First-principles data

With DFT-LDA, we obtain for CdHg2Zn2Se5 (R3m) (remark: doubtful: it includes the strain energy of another functional's geometry) an E_f of -0.40 eV atom⁻¹.

Calculations on Ni5Ge (Cmmm) with r²SCAN yield an E_f of -0.13 eV atom⁻¹.

Calculations on silver tetrachloroaluminate (I-4) with HSE yield an E_f of -1.34 eV atom⁻¹.

With rev-vdW-DF2, we obtain for AuAsS2 (Cm) an E_f of 0.00 eV atom⁻¹.